Computed values

At the RPBE on rescaled PBEsol geometries level, the Co solute atom at the (111) surface of Cu (No. 225) (vicinal (332) face without reconstruction, 11.7 Å terraces separated by close-packed B ledges (triangular microfacets), one Co solute per 7.6 Å of ledge, replacing an outermost-layer Cu atom at the foot of the ledge) shows a magnetic moment of Co of 1.5 μB.
At the PBEsol on r2SCAN geometries level, Co migration by the interstitial mechanism in Ni3Si (Pm-3m) shows a magnetic moment of Co (in the lowest state) of 0.3 μB.